Simulation summary

| compound | symmetry | system | theory | formation energy [eV] |
|---|---|---|---|---|
| tetragonal LaBi₂O₄Cl | P4/mmm, No. 123 | neutral chlorine self-interstitial (Clᵢ), 32-atom host supercell, chemical potentials taken from the elemental phases | SevenNet-l3i5 (machine-learned potential) | 1.6 |
| GaAl4P5 | Cm | neutral Al vacancy (site 3 of 4), 30-atom cell, from the pure elements | DFT-PBEsol | 5.1 |